Calculated properties

ωB97X-D3(BJ) predicts that gaseous WOBr4 (name: tetrabromooxotungsten) has a zero-point vibrational energy of 0.194 eV, a lowest normal-mode frequency (harmonic) of 26 cm^-1 and a highest normal-mode frequency (harmonic) of 1114 cm^-1.
ωB97X-D3(BJ) predicts that gaseous SiH3(OAc)⁺ (doublet, in loosely held pieces, cation of: (acetato)silane) has a zero-point vibrational energy of 1.964 eV.
ωB97X-D3(BJ) predicts that gaseous BaI2⁺ (doublet, rearranged, cation of: barium diiodide) has a zero-point vibrational energy of 0.027 eV.
ωB97X-D3(BJ) gives gaseous InH2Br⁺ (doublet, cation of: bromodihydridoindium) a zero-point vibrational energy of 0.353 eV.
ωB97X-D3(BJ) predicts that gaseous Zn(CF3)2⁻ (doublet, anion of: bis(trifluoromethyl)zinc) has a zero-point vibrational energy of 0.672 eV.
ωB97X-D3(BJ) gives gaseous SiF4(NH3)⁺ (doublet, in loosely held pieces, cation of: amminetetrafluorosilicon) a zero-point vibrational energy of 1.273 eV.
ωB97X-D3(BJ) gives gaseous PbOF⁻ (singlet, anion of: fluorooxolead) a zero-point vibrational energy of 0.080 eV.
ωB97X-D3(BJ) gives gaseous Ni(iPr-amd)⁻ (singlet, rearranged, anion of: (N,N'-diisopropylacetamidinato)nickel) (remark: lacks the spin-orbit correction) a zero-point vibrational energy of 6.626 eV.
ωB97X-D3(BJ) predicts that gaseous MoOCl(OH)⁺ (doublet, cation of: chloro(hydroxo)oxomolybdenum) has a zero-point vibrational energy of 0.483 eV, a lowest normal-mode frequency (harmonic) of 126 cm^-1 and a highest normal-mode frequency (harmonic) of 3792 cm^-1.
ωB97X-D3(BJ) predicts that gaseous WO2H(OiPr)⁻ (doublet, anion of: hydrido(isopropoxo)dioxotungsten) has a zero-point vibrational energy of 3.006 eV.
ωB97X-D3(BJ) predicts that gaseous RhCp(C2H4)2 (name: (cyclopentadienyl)bis(ethylene)rhodium) has a zero-point vibrational energy of 5.315 eV.
ωB97X-D3(BJ) gives gaseous AlMe(vinyl)⁺ (singlet, cation of: methyl(vinyl)aluminium) a zero-point vibrational energy of 2.127 eV.